Calculated properties

compound & space group & case & method & formation energy [eV per atom] & observed \\
\hline
Pb$_4$SF$_6$ & R$\bar{3}$m, #166 & - & r2SCAN+rVV10 & -2.21 & - \\
BeCuTe$_2$ & P$\bar{3}$m1, #164 & - & optB86b-vdW & -0.10 & - \\
Tl2ZnB2O5 & C2/c & - & r²SCAN & -1.86 & - \\
Au$_5$V$_2$Ti$_4$C$_5$ & P6$_3$/mmc, #194 & - & r²SCAN & -0.58 & - \\
Cd$_2$HgCs$_2$Te$_4$ & Ibam, #72 & - & r2SCAN+rVV10 & -0.79 & - \\
Zn$_4$Cu$_2$Pt$_{12}$Ir$_9$ & P$\bar{3}$1m, #162 & - & LDA & -0.16 & - \\
SrSiO$_3$ & P6$_3$/mmc, #194 & - & r²SCAN & -3.03 & SrSiO3 (C2/c): formation enthalpy = -390.09 kcal/mol (298 K) \\
Na4Fe5Ge7O24 & P1 & - & r2SCAN+U & -1.86 & - \\
Ag$_2$SrO$_4$ & P4$_2$/mmc, #131 & - & r²SCAN & -0.97 & - \\
Al$_2$GeSe & I$\bar{4}$2d, #122 & - & HSE06+D3 & -0.37 & - \\
Cs$_2$S$_3$O$_{10}$ & C2/c, #15 & - & r2SCAN+rVV10 & -1.69 & - \\
Al$_4$Pd$_3$ & R3, #146 & spin polarisation off & r²SCAN & -0.68 & - \\
Sc$_3$CsO$_5$ & C2/m, #12 & - & r2SCAN+rVV10 & -3.47 & - \\
NiCo$_2$Nb$_2$TiSi$_3$ & Pnma, #62 & - & r²SCAN & -0.74 & - \\
PrNiSb & F-43m & - & r2SCAN+rVV10 & -0.91 & - \\
TiNF & Pmmn, #59 & - & rev-vdW-DF2 & -2.35 & - \\
Fe$_2$NiO$_4$ & I$\bar{4}$2d, #122 & - & r²SCAN & -1.60 & Fe2NiO4 (cubic, Fd-3m): formation enthalpy = -1077 kJ/mol, or -1.595 eV/atom \\
Al4BiSb3 & Pmn21 & - & r2SCAN+rVV10 & -0.16 & - \\
Sc$_3$InAs$_4$O$_{16}$ & P$\bar{4}$m2, #115 & - & r²SCAN & -2.25 & - \\
Zr12As13 & P-3m1 & - & r²SCAN & -1.26 & - \\
Ca2Ge & P-62m & - & r²SCAN & -0.68 & - \\
Ni$_2$O & Pn$\bar{3}$m, #224 & - & r²SCAN & -0.45 & - \\
Be$_2$CaP$_2$ & P$\bar{3}$m1, #164 & - & r2SCAN+rVV10 & -0.87 & - \\
SrZrRu3Sn2 & P4/nmm & - & r2SCAN+rVV10 & -0.49 & - \\
TaAc$_2$LiO$_6$ & R$\bar{3}$, #148 & - & PBE0 & -3.23 & - \\
Mg$_6$BiLaO$_9$ & P$\bar{1}$, #2 & - & r²SCAN & -2.77 & - \\
Ag$_{24}$Pd$_{11}$Sc & Cm, #8 & spin polarisation off & r²SCAN & -0.11 & - \\
W$_3$PbCs$_2$O$_{12}$ & P$\bar{3}$c1, #165 & - & r²SCAN & -2.06 & - \\
Nb$_2$Hg$_2$O$_7$ & Fd$\bar{3}$m, #227 & - & PBEsol & -1.86 & - \\
Bi$_4$Y$_5$K$_3$Se$_2$ & R$\bar{3}$m, #166 & - & r2SCAN+rVV10 & -1.21 & - \\
Be$_2$CdCaF$_8$ & I$\bar{4}$, #82 & - & r²SCAN & -3.45 & - \\
Sc$_2$LiNaTe$_4$ & P3m1, #156 & - & r2SCAN+rVV10 & -1.40 & - \\